Simulation summary

Ca2CuN2 [I4/mmm] by DFT-r2SCAN → electronic DOS in a window of about ±0.4 eV centered on the Fermi energy 0.605 states/eV per atom
Sr5Ga5Bi [P-6m2], point defect In_Bi, 1/4 substitution by DFT-r2SCAN → electronic DOS in a window of about ±0.4 eV centered on the Fermi energy 0.275 states/eV per atom
La2Ir4Ge3Si [C222], Ga substituting for Ge (4-fold site), 1 in 9 by vdW-DF-cx → electronic DOS in a window of about ±0.4 eV centered on the Fermi energy 0.550 states/eV per atom
ScPtAl [Pnma], point defect Sc_Pt^0, 24-site supercell by DFT (LDA) → electronic DOS in a window of about ±0.4 eV centered on the Fermi energy 0.634 states/eV per atom
AgCu2 [Fd-3m] by HISS → electronic DOS in a window of about ±0.4 eV centered on the Fermi energy 0.223 states/eV per atom
Ti5Te4 [I4/m] by DFT-r2SCAN → electronic DOS in a window of about ±0.4 eV centered on the Fermi energy 0.763 states/eV per atom
HfTi3Mo4C8 [P2/m], point defect V_C^0 (site 1 of 3), 32-site supercell by DFT-r2SCAN → electronic DOS in a window of about ±0.4 eV centered on the Fermi energy 0.329 states/eV per atom
Hf2Ti3Al2C3 [R-3m], point defect V_Al^0, 40-site supercell by DFT-r2SCAN → electronic DOS in a window of about ±0.4 eV centered on the Fermi energy 0.375 states/eV per atom
Ta2Ru5Al3 [P-1], point defect Si_Al (site 1 of 2), 1/9 substitution by mBEEF → electronic DOS in a window of about ±0.4 eV centered on the Fermi energy 0.323 states/eV per atom
Pd3CuO6 [R3], point defect V_Cu^0, 40-site supercell by DFT (LDA) → electronic DOS in a window of about ±0.4 eV centered on the Fermi energy 0.488 states/eV per atom
CaRh3Ga2 [P6/mmm], point defect H_i^0, 36-site supercell by DFT-HSE06 → electronic DOS in a window of about ±0.4 eV centered on the Fermi energy 0.371 states/eV per atom
Zr10In3Bi3 [P-62m], point defect Zr_Bi^0, 32-site supercell by DFT-r2SCAN → electronic DOS in a window of about ±0.4 eV centered on the Fermi energy 0.697 states/eV per atom
CoNiB2 [C2/m] by SG4 → electronic DOS in a window of about ±0.4 eV centered on the Fermi energy 0.454 states/eV per atom
Fe7CoB4 [Amm2] by r2SCAN+rVV10 → electronic DOS in a window of about ±0.4 eV centered on the Fermi energy 0.482 states/eV per atom, DOS spin polarization near EF -46.47 %, maximum atom-resolved spin moment 2.647 Bohr magnetons
Ta5MoN6 [P-6], neutral N vacancy, 36-atom cell by HISS → electronic DOS in a window of about ±0.4 eV centered on the Fermi energy 0.156 states/eV per atom
Ti2Mo8Ge3Si3 [P1], point defect V_Ti^0, 32-site supercell by r2SCAN+SOC → electronic DOS in a window of about ±0.4 eV centered on the Fermi energy 0.545 states/eV per atom
Sr3Pd7Si2 [C2/m] by vdW-DF3-opt2 → electronic DOS in a window of about ±0.4 eV centered on the Fermi energy 0.393 states/eV per atom
La2Pd4Sb3As [P-4m2], point defect Pd_Sb^0 (5-fold site), 30-site supercell by BEEF-vdW → electronic DOS in a window of about ±0.4 eV centered on the Fermi energy 0.504 states/eV per atom
Sr2Pt3NiAl4 [C222] by BEEF-vdW → electronic DOS in a window of about ±0.4 eV centered on the Fermi energy 0.528 states/eV per atom
Fe2Co3Pt5 [P4/mmm] by DFT-HSE06 → electronic DOS in a window of about ±0.4 eV centered on the Fermi energy 0.389 states/eV per atom, DOS spin polarization near EF -44.74 %, maximum atom-resolved spin moment 3.543 Bohr magnetons
Pt2Ni2GeSi [P4mm], point defect V_Si^0, 24-site supercell by DFT-HSE06 → electronic DOS in a window of about ±0.4 eV centered on the Fermi energy 0.292 states/eV per atom
A15 Cr3Rh by vdW-DF3-opt1 → electronic DOS in a window of about ±0.4 eV centered on the Fermi energy 1.447 states/eV per atom
ZrWMo2S8 [P-6m2], point defect Se_S (site 1 of 4), 1/24 substitution by optB88-vdW (remark: doubtful: the cells may differ in a second way, such as a distortion that only some of them made, so their differences needn't come from the stated change) → electronic DOS in a window of about ±0.4 eV centered on the Fermi energy 0.129 states/eV per atom
V5RhSi2 [P-4m2], point defect Cu_Rh, 1/4 substitution by v2-sregTM → electronic DOS in a window of about ±0.4 eV centered on the Fermi energy 0.736 states/eV per atom
Sr2MgAu4Ge3 [P-4m2], point defect Ag_Au (site 1 of 3), 1/16 substitution by TM → electronic DOS in a window of about ±0.4 eV centered on the Fermi energy 0.400 states/eV per atom
Nb3TiC2Sn2 [P3m1], Al substituting for Sn (next to 6 Nb and 6 Sn), 1 in 8 by DFT-r2SCAN → electronic DOS in a window of about ±0.4 eV centered on the Fermi energy 0.506 states/eV per atom
Y6BiSe5 [C2/m], point defect N_i^0, 36-site supercell by DFT (LDA) → electronic DOS in a window of about ±0.4 eV centered on the Fermi energy 0.417 states/eV per atom
Mg9AgIn2 [P4/mmm] by DFT-r2SCAN → electronic DOS in a window of about ±0.4 eV centered on the Fermi energy 0.382 states/eV per atom
Ti3Hf2C2N3 [Imm2], point defect Hf_Ti^0 (site 1 of 3), 50-site supercell by DFT-PBEsol → electronic DOS in a window of about ±0.4 eV centered on the Fermi energy 0.328 states/eV per atom
CaLaPd5As2 [P4/mmm], point defect V_Ca^0, 36-site supercell by DFT-PBEsol → electronic DOS in a window of about ±0.4 eV centered on the Fermi energy 0.450 states/eV per atom
Pt8In2P [Cmmm], point defect Ga_In, 1/6 substitution by r2SCAN+D3(BJ)-ATM → electronic DOS in a window of about ±0.4 eV centered on the Fermi energy 0.433 states/eV per atom
BaSrPdAg [F-43m] by r2SCAN+SOC → electronic DOS in a window of about ±0.4 eV centered on the Fermi energy 0.518 states/eV per atom